First-principles data

* CaZrP (P4/nmm): mBEEF (remark: doubtful: it includes the strain energy of another functional's geometry) formation energy -1.0 eV per atom
* BaGaGeH (P3m1): MGGAC calculated band gap E_g 1.1 eV
* intermetallic WIr3(111) surface (Pm-3m), d_slab = 4.5 Å: DFT-r2SCAN avg. NN distance r_NN 2.566 Å, z_max − z_min of the slab's atomic positions 2.123 Å, minimum atomic pair distance r_min 2.566 Å
* A15 V3Sb (Pm-3n), Sn substituting for Sb, 1 in 8: MS0 (remark: doubtful: it includes the strain energy of another functional's geometry) ΔE_sub 0.5 eV
* IrO2 (P42/mnm), Pt substituting for Ir, 1 in 8: DFT-PBEsol ΔE_sub 1.1 eV
* lithium rhenium oxide Li2ReO3 (R-3c), Nb_Re, 1 of 8 replaced: r2SCAN+rVV10 mean density of states in a window of roughly ±0.4 eV centred on E_F 0.133 states/eV per atom, electron spin polarization in an energy window around E_F -55.02 %, total magnetic moment per cell 20 μB, highest spin moment of any atom 1.756 μB
* intermetallic Fe2Co(10-10) surface (P-3m1), d_slab = 10.3 Å: r2SCAN+rVV10 magnetization M 2.5 Bohr magnetons per atom
* intermetallic BaPdAg2Ga4 (R-3m): DFT-r2SCAN a 4.406 Å, c lattice constant 29.56 Å
* titanium ruthenium iron germanide TiRuFeGe (F-43m), (110) slab, d_slab = 6.2 Å: DFT-r2SCAN (remark: doubtful) avg. NN distance r_NN 2.507 Å, z_max − z_min of the slab's atomic positions 4.434 Å, minimum atomic pair distance r_min 2.475 Å
* lithium thallium chloride Li2TlCl3 (P-4m2): HISS mean atomic volume 23 Å^3/atom
* intermetallic Ba2AuCu (Fm-3m): DFT-PBEsol mean atomic volume 30 Å^3/atom
* rubidium lithium cadmium sulfide RbLiCdS2 (C2/m), (010) slab, d_slab = 8.4 Å: DFT-PBEsol calculated direct gap E_g,dir 1.924 eV
* La3Ni2N3P2 (I4/mmm): DFT-PBEsol mean atomic volume 15 Å^3/atom
* Ga4Al2PAs5 (R3), Te_As (site 2 of 3), 1 of 20 replaced: SevenNet-l3i5 (machine-learned potential) ΔE_sub 0.1 eV
* intermetallic TiAu3Zn2(110) surface (P4/mmm), d_slab = 10.8 Å: DFT-r2SCAN workfunction 4.6 eV
* intermetallic Ni2CuAl2(11-20) surface (R3m), d_slab = 8.0 Å: DFT (LDA) (remark: doubtful: it includes the strain energy of another functional's geometry) specific surface energy 1.9 J/m2
* Cs2KRbTe6 (Cm): vdW-DF-cx hole effective mass (harmonic mean over directions) 0.562 m_e, ΔH_mix relative to CsRbTe3 (Cmc21) and CsKTe3 (Cmc21) 0.609 meV atom⁻¹
* calcium palladium phosphide CaPd4P2 (P42/mnm), (001) slab, d_slab = 3.7 Å: DFT-PBEsol mean density of states in a window of roughly ±0.2 eV centred on E_F 0.538 states/eV per atom
* copper tin arsenide Cu5SnAs (P4/mmm), neutral V_As, calculated in a cell of 28 atoms: DFT-HSE06 mean density of states in a window of roughly ±0.4 eV centred on E_F 0.214 states/eV per atom
* body-centered cubic niobium metal, Al_Nb, 1 of 32 replaced: MACE-MPA-0 (machine-learned potential) ΔE_sub -0.5 eV
* ordered In0.4Ga0.6Sb (I-4m2): DFT-PBEsol incompressibility 47 GPa
* Mo3VS3Se5 (P3m1), Ti substituting for Mo (site 1 of 3), 1 in 9: SevenNet-l3i5 (machine-learned potential) (remark: doubtful: it includes the strain energy of another functional's geometry) ΔE_sub -0.8 eV
* intermetallic Ca4RhPd3 (P4/mmm): DFT-r2SCAN a 4.903 Å, c lattice constant 6.967 Å
* VMo2TaS8 (Pmm2), neutral Mo vacancy (site 2 of 2), 24-atom cell: r2SCAN+D3(BJ) (remark: doubtful: the cell, or its vacuum, may be too small for this result) mean density of states in a window of roughly ±0.4 eV centred on E_F 0.360 states/eV per atom